Simulation summary

ωB97X-D3(BJ) predicts that the reactant complex of the gas-phase ligand exchange ScHCl2 + BH3 → ScH2Cl + BH2Cl (singlet) has an order of the additional hydrogen-boron bond between the two reacting species from Mayer analysis of 0.67 and a net Hirshfeld charge on the first reactant moiety of 0.18 e.